{"formula": "P-doped Ge (Fd-3m, 6.8×10²⁰ cm⁻³, 1.56 at.% substitutional P)", "case": "periodic dopants in charge state q = 0, undoped lattice parameters from r2SCAN, w/o SOC, CB edge taken as E_c(L)", "xc": "HSE06 on r2SCAN geometries", "remark": "not checked against measurements; the sampled k-points may miss some valleys", "Fermi level above the conduction band edge [eV]": 0.375}
{"formula": "ZnO (P63mc) with B on 6.25% of the Zn sites (2.6×10²¹ cm⁻³)", "case": "periodic array of neutral dopants, at the undoped r2SCAN lattice, no spin-orbit coupling", "xc": "HSE06 on r2SCAN geometries", "remark": "not checked against measurements", "Fermi level above the conduction band edge (undoped host with as many electrons in jellium) [eV]": 1.854}
{"formula": "InGaZnO₄ (space group R3m) with 6.25% Hf substitution on the In sublattice (7.7×10²⁰ cm⁻³)", "case": "crystal with Ga and Zn in separate layers, periodic array of neutral dopants, at the undoped r2SCAN lattice, site symmetry 3m, no spin-orbit coupling", "xc": "LAK on r2SCAN geometries", "remark": "not checked against measurements; another form is close in energy, and other methods may prefer it", "Fermi level above the conduction band edge [eV]": 0.950}
{"formula": "Sc-doped ZnO (P63mc, 6.25% of Zn sites substituted, 2.6×10²¹ cm⁻³)", "case": "regularly spaced neutral dopants, constrained to the pristine r2SCAN cell, no SO coupling", "xc": "LAK on r2SCAN geometries", "remark": "not checked against measurements", "Fermi level above the conduction band edge (undoped host with as many electrons in jellium) [eV]": 1.746}
{"formula": "In₂O₃ (cubic, Ia-3) with 4.17% Cl occupancy of the O sublattice (1.9×10²¹ cm⁻³)", "case": "regularly spaced neutral dopants, constrained to the pristine r2SCAN cell, no SO coupling", "xc": "HSE06 on r2SCAN geometries", "remark": "not checked against measurements", "Fermi level above the conduction band edge (undoped host with as many electrons in jellium) [eV]": 1.774}
{"formula": "InP:Si (F-43m, N_Si = 6.1×10²⁰ cm⁻³, 3.12% of In sites)", "case": "non-SOC calculation, ordered array of charge-neutral dopants, undoped r2SCAN+rVV10 cell parameters", "xc": "r2SCAN", "remark": "not checked against measurements", "Fermi level above the conduction band edge (undoped host with as many electrons in rigid bands) [eV]": 0.920, "density of states at the Fermi level (undoped host with as many electrons in rigid bands) [per eV per cm³]": 3.7e+21}
{"formula": "InGaZnO₄ (space group R3m) with 6.25% Lu substitution on the Zn sublattice (7.7×10²⁰ cm⁻³)", "case": "ordered uncharged dopants in a crystal with separate gallium and zinc layers, r2SCAN-optimized lattice of the undoped material, spin-orbit effects ignored", "xc": "TASK on r2SCAN geometries", "remark": "not checked against measurements", "Fermi level above the conduction band edge [eV]": 0.911}
{"formula": "I-doped ZnO (P63mc, 6.25% of O sites substituted, 2.6×10²¹ cm⁻³)", "case": "regularly spaced neutral dopants, constrained to the pristine r2SCAN cell, no SO coupling", "xc": "TASK on r2SCAN geometries", "remark": "not checked against measurements; the Fermi level is uncertain", "Fermi level above the conduction band edge [eV]": 1.518}
{"formula": "InGaZnO4 (R3m) with F on 1.56% of the O sites (7.7×10²⁰ cm⁻³)", "case": "crystal with Ga and Zn in separate layers, periodic array of neutral dopants, site beside 1 Ga and 3 Zn, at the undoped r2SCAN lattice, site symmetry 3m, no spin-orbit coupling", "xc": "LAK on r2SCAN geometries", "remark": "not checked against measurements; another form is close in energy, and other methods may prefer it", "Fermi level above the conduction band edge (undoped host with as many electrons in jellium) [eV]": 0.973}
{"formula": "InGaZnO₄ (space group R3m) doped with 3.1×10²¹ cm⁻³ Ce on 25% of the In sites", "case": "ordered uncharged dopants in a crystal with separate gallium and zinc layers, r2SCAN-optimized lattice of the undoped material, spin-orbit effects ignored", "xc": "r2SCAN", "remark": "not checked against measurements; dopant states pin the Fermi level, so the carrier count is an estimate", "Fermi level above the conduction band edge [eV]": 0.838}
{"formula": "InGaZnO4 (R3m) with Si on 11.1% of the In sites (1.4×10²¹ cm⁻³)", "case": "crystal with Ga and Zn in separate layers, periodic array of neutral dopants, at the undoped r2SCAN lattice, no spin-orbit coupling", "xc": "r2SCAN", "remark": "not checked against measurements", "Fermi level above the conduction band edge [eV]": 1.330}
{"formula": "1.0×10²¹ cm⁻³ P-doped SiC (polytype 4H, P63mc, C-site dopant fraction 2.08%)", "case": "uncharged dopants in a regular array, each on a hexagonal site next to 4 silicon atoms, r2SCAN lattice as before doping, 3m symmetry at the dopant, SOC ignored", "xc": "r2SCAN", "remark": "not checked against measurements; another form is close in energy, and other methods may prefer it", "Fermi level above the conduction band edge [eV]": 0.312}
{"formula": "ZnO (P63mc) with Zr on 6.25% of the Zn sites (2.6×10²¹ cm⁻³)", "case": "periodic array of neutral dopants, at the undoped r2SCAN lattice, no spin-orbit coupling", "xc": "HSE06 on r2SCAN geometries", "remark": "not checked against measurements", "Fermi level above the conduction band edge (undoped host with as many electrons in jellium) [eV]": 2.627}
{"formula": "P-doped Si₃Ge (P-4m2, 2.08% of Ge sites substituted, 2.5×10²⁰ cm⁻³)", "case": "ordered alloy, neutral dopants in a periodic supercell, undoped r2SCAN lattice parameters, without SOC", "xc": "LAK on r2SCAN geometries", "remark": "not checked against measurements; the sampled k-points may miss some valleys", "Fermi level above the conduction band edge (undoped host with as many electrons in jellium) [eV]": 0.225}
{"formula": "InGaZnO₄ (space group R3m) doped with 1.4×10²¹ cm⁻³ Sn on 11.1% of the In sites", "case": "ordered uncharged dopants in a crystal with separate gallium and zinc layers, r2SCAN-optimized lattice of the undoped material, spin-orbit effects ignored", "xc": "r2SCAN", "remark": "not checked against measurements", "Fermi level above the conduction band edge (undoped host with as many electrons in rigid bands) [eV]": 1.338, "density of states at the Fermi level (undoped host with as many electrons in rigid bands) [per eV per cm³]": 2.1e+21}
{"formula": "Sb-doped Si (Fd-3m, 3.12 at.% substitutional Sb, 1.5×10²¹ cm⁻³)", "case": "regularly spaced neutral dopants, constrained to the pristine r2SCAN cell, no SO coupling", "xc": "TASK on r2SCAN geometries", "remark": "not checked against measurements", "Fermi level above the conduction band edge [eV]": 0.383}
{"formula": "In₂O₃ (cubic, Ia-3) with 6.25% Ti occupancy of the In sublattice (1.9×10²¹ cm⁻³)", "case": "periodic neutral impurity centers of point group 2, first coordination shell of 6 O, pristine r2SCAN lattice vectors, non-SOC calculation", "xc": "LAK on r2SCAN geometries", "remark": "not checked against measurements; another form is close in energy, and other methods may prefer it", "Fermi level above the conduction band edge [eV]": 1.427}
{"formula": "Te-doped 3C-SiC (F-43m) with 3.12% of the C sites substituted (1.5×10²¹ cm⁻³)", "case": "regularly spaced neutral dopants, constrained to the pristine r2SCAN cell, no SO coupling", "xc": "HSE06 on r2SCAN geometries", "remark": "not checked against measurements", "Fermi level above the conduction band edge (undoped host with as many electrons in rigid bands) [eV]": 0.983, "density of states at the Fermi level (undoped host with as many electrons in rigid bands) [per eV per cm³]": 5.4e+21}
{"formula": "Si₃Ge (P-4m2) doped with arsenic to 3.8×10²⁰ cm⁻³ (3.12% of the germanium sites)", "case": "ordered alloy, neutral dopants in a periodic supercell, undoped r2SCAN lattice parameters, without SOC", "xc": "TASK on r2SCAN geometries", "remark": "not checked against measurements", "Fermi level above the conduction band edge (undoped host with as many electrons in rigid bands) [eV]": 0.347, "density of states at the Fermi level (undoped host with as many electrons in rigid bands) [per eV per cm³]": 2.8e+21}
{"formula": "Si3Ge (P-4m2) with P on 6.25% of the Ge sites (7.5×10²⁰ cm⁻³)", "case": "ordered alloy, periodic array of neutral dopants, at the undoped r2SCAN lattice, no spin-orbit coupling", "xc": "LAK on r2SCAN geometries", "remark": "not checked against measurements", "Fermi level above the conduction band edge (undoped host with as many electrons in rigid bands) [eV]": 0.365, "density of states at the Fermi level (undoped host with as many electrons in rigid bands) [per eV per cm³]": 4.4e+21}
{"formula": "GaAs:Se (F-43m, N_Se = 8.1×10²⁰ cm⁻³, 3.7% of As sites)", "case": "regularly spaced neutral dopants, constrained to the pristine r2SCAN cell, no SO coupling", "xc": "HSE06 on r2SCAN geometries", "remark": "not checked against measurements; the Fermi level is uncertain; the sampled k-points may miss some valleys", "Fermi level above the conduction band edge [eV]": 0.867}
{"formula": "ZnO (space group P6_3mc) doped with 5.9×10²⁰ cm⁻³ of Zr replacing 1.39% of the Zn atoms", "case": "regularly spaced neutral dopants, constrained to the pristine r2SCAN cell, no SO coupling", "xc": "TASK on r2SCAN geometries", "remark": "not checked against measurements", "Fermi level above the conduction band edge (undoped host with as many electrons in jellium) [eV]": 1.149}
{"formula": "1.3×10²¹ cm⁻³ Sb-doped SiC (polytype 4H, P63mc, Si-site dopant fraction 2.78%)", "case": "uncharged dopants in a regular array, each on a quasi-cubic site next to 4 carbon atoms, r2SCAN lattice as before doping, 3m symmetry at the dopant, SOC ignored", "xc": "r2SCAN", "remark": "not checked against measurements; another form is close in energy, and other methods may prefer it", "Fermi level above the conduction band edge (undoped host with as many electrons in rigid bands) [eV]": 0.378, "density of states at the Fermi level (undoped host with as many electrons in rigid bands) [per eV per cm³]": 7.7e+21}
{"formula": "3C polytype of SiC (F-43m) in which phosphorus substitutes for 1.56% of the carbon atoms (7.6×10²⁰ dopants per cm³)", "case": "regularly spaced neutral dopants, constrained to the pristine r2SCAN cell, no SO coupling", "xc": "TASK on r2SCAN geometries", "remark": "not checked against measurements", "Fermi level above the conduction band edge (undoped host with as many electrons in jellium) [eV]": 0.451}